At the r²SCAN level, the ZrNi4P2(201) surface [P42/mnm] (ISPIN = 1) shows a surface energy γ of 1.98 J/m^2.